We ran r²SCAN+rVV10 on Mo(CO)6 precursor or reactant on a fluorinated monoclinic ZrO2(-111) surface with 18.0 fluorine atoms per nm² (intact molecule, surface coverage 0.75 nm^-2) (remark: the surface is metastable, as it has a lower form; a bond of the surface opens) and found that its shortest bond from adsorbate O to surface Zr is 2.49 Å, its largest change in Mo-C bond length on adsorption is -0.060 Å and its largest change in C-O bond length on adsorption is 0.021 Å.